DFT results

We ran r2SCAN+rVV10 on rhombohedral caesium hexafluorobismuthate (CsBiF<sub>6</sub>) (R-3, No. 148) and found that its calculated density is 5.34 g/cm³, its decomposition energy (negative if stable) is -123 meV per atom and its cohesive energy is 3.53 eV atom⁻¹.